RPBE//r2SCAN+rVV10 gives the etch step O2(g) → 2 O (each on 3 Ru) (O2 breaking its O-O bond) on adsorbate-free Ru(0001) (1.01 nm² cell) (remark: not checked against measurements) an E_ads before reaction (negative = bound) of -1.51 eV and an energy change from the separated reactants to the product of -4.69 eV. hybrid DFT (HSE06) predicts that a W_Ga center in GaN (net spin 0 μB at charge +3 and 1 μB at charge +2) has a (2+/3+) triple donor level above the valence band of 1.47 eV and a (2+/3+) triple donor level below the conduction band of 1.75 eV. PBEsol ΔSCF on r2SCAN+rVV10 geometries gives an Al atom (in CH3AlCl; bonded to C and Cl, and to 2 O of the surface) of the adsorbed product of the step O-H* + AlMe2Cl → O-AlMeCl* + CH4 on hydroxylated α-cristobalite SiO2(101) (single silanols, 4.9 OH/nm²) (coverage 0.61 per nm²) (remark: not checked against measurements; the product may have lower forms) an Al 2p3/2 core-electron binding energy shift (ΔCEBE) relative to Al attached to 2 C and Cl in an isolated (CH3)2AlCl molecule of -0.52 eV. ωB97M-V//r2SCAN+rVV10 predicts that the reaction O-[C5H13O2Si]* + HfCp(NMe2)3 → O-Hf(C5H5)(NMe2)2* + [C5H13O2Si]NMe2* (HfCp(NMe2)3 = (cyclopentadienyl)tris(dimethylamido)hafnium) at a full inhibitor layer of trimethoxy(propyl)silane (bound by Si(nPr)(OMe)3 + H* → SiC5H13O2* + CH4O; 2.5 per nm²), less one molecule per cell, on a-HfO2 (6.7 OH/nm²) (1.19 nm² cell) (remark: not checked against measurements; a higher saddle may lie on the way; an unconfirmed saddle; one patch of a glass that a learned potential made) has an apparent activation energy relative to the separated reactants of 0.68 eV and a barrier height measured from the adsorbed state of 1.87 eV. CCSD(T)//ωB97X-D3(BJ) predicts that gaseous Co(O)H2 (name: dihydridooxocobalt) (remark: not checked against measurements; a ground state's spin is unsure; spin-contaminated) has a first VDE of the corresponding monoanion of 2.31 eV. ωB97M-V//ωB97X-D3(BJ) predicts that the gas-phase dissociation Mg(NH2)(OtBu)⁺ (rearranged) → Mg(NH2) + OtBu⁺ (rearranged) (remark: not checked against measurements) has a reaction energy for dissociation at 0 K of 1.46 eV. transition-state theory on rev-vdW-DF2//r2SCAN+rVV10 predicts that the reaction HfCp(NMe2)3 → Hf(C5H5)(NMe2)2* + NMe2* (HfCp(NMe2)3 = (cyclopentadienyl)tris(dimethylamido)hafnium) at a full inhibitor layer of methanethiol (bound by MeSH → CH3S* + ½ H2; 8.1 per nm²), less one molecule per cell, on bare tungsten(110) (1.48 nm² cell, gas at 10 Pa) (remark: not checked against measurements; from a constrained structure, not a true saddle; its electronic state is in doubt; the reference layer relaxed to a lower form; with estimated vibrations) has a decadic logarithm of the rate coefficient in s⁻¹ for reaction out of the adsorbed state at 250 °C of -39.2. rev-vdW-DF2 predicts that the reaction Al(dmap)Cl* → AlCl* + dmap* on Al-terminated θ-CuAl2(001) (dmap: 1-dimethylamino-2-propoxide) (remark: this method missed its lab check; DFT didn't follow the whole path) has an E_TS − E_IS, with the adsorbed reactant as initial state of 1.11 eV. LAK on r2SCAN geometries gives an O atom (bonded to 2 In, 1 Ga and 1 Zn at 1.87 to 2.26 Å) in non-crystalline In–Ga–Zn oxide with [In]:[Ga]:[Zn] = 5:1:6 (defect-free, quenched sample 2) (remark: such values missed their lab check; a learned potential made the glass) a C_Q(¹⁷O) of -1.90 MHz. DFT (PBEsol) predicts that the Σ27 (552)[1-10] symmetric tilt grain boundary in fcc Ir (remark: not checked against measurements) has a work of separation of the interface of 4.70 J m⁻². transition-state theory on r2SCAN+rVV10 gives the reaction O-H* + MoCl5 → O-MoCl4* + HCl at a full inhibitor layer of ethanol (bound by EtOH + OH* → C2H5O* + H2O; 5.4 per nm²), less one molecule per cell, on a-Al2O3 (7.2 OH/nm²) (1.11 nm² cell, gas at 10 Pa) (remark: not checked against measurements; from a constrained structure, not a true saddle; one patch of a glass that a learned potential made; the slab has a lower form; with estimated vibrations) a log10(r_net / s⁻¹) per site at 250 °C, competing reactions neglected of -11.1, a log10(r_net / s⁻¹) per site at 400 °C, competing reactions neglected of -9.2 and a log10(r_net / s⁻¹) per site at 550 °C, competing reactions neglected of -7.9. DFT (r2SCAN) gives a H_i center in ZrSi2 (Cmcm, No. 63) (remark: not checked against measurements) an E_f − E_f,min for H sites, Zr-rich limit bounded by zero native defect formation energy of 0.91 eV, an E_f − E_f,min for H sites, Si-rich limit bounded by zero native defect formation energy of 0.45 eV and a defect formation energy relative to the lowest-energy H site, with chemical potentials halfway between their extremes of 0.13 eV.